1. Ca2Bi2TeSe3Br2 (Cm, #8): r2SCAN+D3(BJ) (remark: doubtful: it includes the strain energy of another functional's geometry) energy of mixing from CaBiSe2Br and CaBiTe2Br in the C2/m structure 0.211 meV/atom